| Formula | Space group | Functional | Result |
|---|---|---|---|
| RbZnIF2 | Cmcm | r2SCAN+rVV10 | average partial charge on rubidium by Bader partitioning 0.87 e; average partial charge on zinc by Bader partitioning 1.32 e; average partial charge on iodine by Bader partitioning -0.61 e; average partial charge on fluorine by Bader partitioning -0.79 e |
| PdPtAgAl | P4mm | DFT (r2SCAN) | bulk modulus B 161 GPa |
| Ca-Rh-Al compound Ca2Rh2Al3 | C2/m | DFT (r2SCAN) | bulk modulus B 75 GPa |
| La2MgZn4Si3 | P-4m2 | DFT (r2SCAN) | distance between the nearest zinc and silicon atoms 2.43 Å; distance between the nearest magnesium and zinc atoms 2.60 Å; distance between the nearest lanthanum and silicon atoms 3.22 Å |